Within HISS, a neutral vacant Hf site in HfTiMoCu [P4mm, #99] (32-atom cell) is found to have a near-Fermi-level density of states (DOS, window half-width ≈ 0.4 eV) of 0.682 states/eV per atom.
Within BEEF-vdW, S replacing Se (site 3 of 4) in Pt$_{5}$Se$_{8}$Te$_{2}$ [P$\bar{3}$m1, #164] (1 in 24) is found to have a near-Fermi-level density of states (DOS, window half-width ≈ 0.4 eV) of 0.300 states/eV per atom.
Sn substituting for Ge (site 2 of 3) in IrGe4 [P3121] (1 in 24) was studied in LDA, where its near-Fermi-level density of states (DOS, window half-width ≈ 0.4 eV) equals 0.237 states/eV per atom.
CaPdAs [Amm2, #38] was studied in SOGGA, where its near-Fermi-level density of states (DOS, window half-width ≈ 0.4 eV) equals 0.453 states/eV per atom.
Within r2SCAN, Ni replacing Mn (next to 6 Mn, 6 V and 2 W) in V$_{3}$WMn$_{4}$ [Pmmm, #47] (1 in 16) is found to have a near-Fermi-level density of states (DOS, window half-width ≈ 0.4 eV) of 0.599 states/eV per atom.
BaCuSi [P2$_{1}$3, #198] was studied in HSE06, where its near-Fermi-level density of states (DOS, window half-width ≈ 0.4 eV) equals 0.465 states/eV per atom.
Ca substituting for Ga in B2 CoGa [Pm-3m] (12.5% Ca) was studied in MS1, where its near-Fermi-level density of states (DOS, window half-width ≈ 0.4 eV) equals 0.431 states/eV per atom.
Within PBEsol, Ta$_{2}$V$_{2}$Si$_{4}$AsP$_{3}$ [I4mm, #107] is found to have a near-Fermi-level density of states (DOS, window half-width ≈ 0.4 eV) of 0.260 states/eV per atom and a ΔE$_{mix}$ vs. P4mm TaVSi$_{2}$As$_{2}$ and P4mm TaVSi$_{2}$P$_{2}$ of 17.73 meV per atom.
Sr$_{2}$Ca$_{2}$MgAg [P$\bar{1}$, #2] was studied in vdW-DF-cx, where its near-Fermi-level density of states (DOS, window half-width ≈ 0.4 eV) equals 0.925 states/eV per atom.
A neutral Ta-on-W antisite in TaWRu$_{6}$ [P4/mmm, #123] (32-atom cell) was studied in r2SCAN, where its near-Fermi-level density of states (DOS, window half-width ≈ 0.4 eV) equals 0.993 states/eV per atom.
Within HSE06, a neutral Cu-on-Ni antisite in YNiCuSi$_{2}$ [I$\bar{4}$m2, #119] (25-atom cell) is found to have a near-Fermi-level density of states (DOS, window half-width ≈ 0.4 eV) of 0.268 states/eV per atom.
Within HSE06, a neutral vacant Mg site in Mg$_{3}$Ag$_{3}$Sn [P6$_{3}$/m, #176] (28-atom cell) is found to have a near-Fermi-level density of states (DOS, window half-width ≈ 0.4 eV) of 0.254 states/eV per atom.
Ga replacing Si (site 3 of 5) in Ge$_{2}$Si$_{5}$C$_{5}$ [P3m1, #156] (1 in 20) was studied in rMS-RPBEl, where its near-Fermi-level density of states (DOS, window half-width ≈ 0.4 eV) equals 0.106 states/eV per atom.
Pb substituting for Al in Fe3Al [Fm-3m] (12.5% Pb) was studied in TM, where its near-Fermi-level density of states (DOS, window half-width ≈ 0.4 eV) equals 0.923 states/eV per atom, its spin polarization near the Fermi level equals -38.36 %, its total spin moment m$_{s}$ of the cell equals 48.64 Bohr magnetons and its largest local spin magnetic moment μ$_{spin}$ equals 2.412 Bohr magnetons.
Pb replacing Ga (6-fold site) in Y$_{3}$Cu$_{2}$Ga$_{9}$ [C2/m, #12] (1 in 18) was studied in vdW-DF2, where its near-Fermi-level density of states (DOS, window half-width ≈ 0.4 eV) equals 0.322 states/eV per atom.
Within OFR2, TaBSe [R$\bar{3}$m, #166] is found to have a near-Fermi-level density of states (DOS, window half-width ≈ 0.4 eV) of 0.197 states/eV per atom.
A neutral vacant Ag site in MgYAgCu [F$\bar{4}$3m, #216] (32-atom cell) was studied in BLYP, where its near-Fermi-level density of states (DOS, window half-width ≈ 0.4 eV) equals 0.688 states/eV per atom.
Within HSE06, Pb replacing vanadium in C15 Laves phase TaV$_{2}$ (1 in 16) is found to have a near-Fermi-level density of states (DOS, window half-width ≈ 0.4 eV) of 0.492 states/eV per atom.
Zn replacing Au in gold difluoride [Cmce, #64] (1 in 8) was studied in vdW-DF, where its near-Fermi-level density of states (DOS, window half-width ≈ 0.4 eV) equals 0.484 states/eV per atom.
TaVIrCo$_{2}$ [Cmmm, #65] was studied in SCAN+rVV10, where its near-Fermi-level density of states (DOS, window half-width ≈ 0.4 eV) equals 0.844 states/eV per atom.
Ca replacing Pt in PtCu$_{3}$ [Pm$\bar{3}$m, #221] (1 in 8) was studied in BEEF-vdW, where its near-Fermi-level density of states (DOS, window half-width ≈ 0.4 eV) equals 0.345 states/eV per atom.
A neutral vacant Ge site in Ti$_{6}$PtGe$_{2}$ [P$\bar{6}$2m, #189] (27-atom cell) was studied in HSE06, where its near-Fermi-level density of states (DOS, window half-width ≈ 0.4 eV) equals 0.741 states/eV per atom.
Within optB88-vdW, Mn replacing Ni in CuNiIrS$_{4}$ [Imma, #74] (1 in 4) is found to have a near-Fermi-level density of states (DOS, window half-width ≈ 0.4 eV) of 0.473 states/eV per atom, a spin polarization near the Fermi level of -2.34 %, a total spin moment m$_{s}$ of the cell of 2.641 Bohr magnetons and a largest local spin magnetic moment μ$_{spin}$ of 2.551 Bohr magnetons.
Fe$_{4}$CoNi$_{15}$ [P4/mmm, #123] was studied in HSE06, where its near-Fermi-level density of states (DOS, window half-width ≈ 0.4 eV) equals 0.219 states/eV per atom, its spin polarization near the Fermi level equals -3.96 % and its largest local spin magnetic moment μ$_{spin}$ equals 3.551 Bohr magnetons.
Bi replacing Zr (site 1 of 2) in Zr$_{4}$SnS$_{8}$ [R$\bar{3}$m, #166] (1 in 8) was studied in HSEsol, where its near-Fermi-level density of states (DOS, window half-width ≈ 0.4 eV) equals 0.283 states/eV per atom.
Within LDA, As replacing Se in 2H-niobium diselenide (1 in 16) (remark: doubtful: the cells may differ in a second way, such as a distortion that only some of them made, so their differences needn't come from the stated change) is found to have a near-Fermi-level density of states (DOS, window half-width ≈ 0.4 eV) of 0.728 states/eV per atom.
Within HSE06, S replacing P in La$_{6}$AsP$_{2}$Te$_{3}$ [P$\bar{1}$, #2] (1 in 8) is found to have a near-Fermi-level density of states (DOS, window half-width ≈ 0.4 eV) of 0.348 states/eV per atom.
Si substituting for Al (site 1 of 3) in MnAl6 [Cmcm] (1 in 36) was studied in optB88-vdW, where its near-Fermi-level density of states (DOS, window half-width ≈ 0.4 eV) equals 0.315 states/eV per atom.
A two-dimensional (2D) nanosheet of RuTlOCl$_{4}$ was studied in HISS, where its near-Fermi-level density of states (DOS, window half-width ≈ 0.4 eV) equals 0.299 states/eV per atom.
Within HSE06, Ni replacing Co in LaCoC$_{2}$ [Amm2, #38] (1 in 8) is found to have a near-Fermi-level density of states (DOS, window half-width ≈ 0.4 eV) of 0.143 states/eV per atom.
Within BEEF-vdW, neutral interstitial C in Sc$_{5}$CSe$_{4}$ [I4/m, #87] (30-atom cell) is found to have a near-Fermi-level density of states (DOS, window half-width ≈ 0.4 eV) of 0.425 states/eV per atom.
Ca$_{2}$Pt$_{3}$CuAl$_{4}$ [C222, #21] was studied in PBEsol, where its near-Fermi-level density of states (DOS, window half-width ≈ 0.4 eV) equals 0.505 states/eV per atom.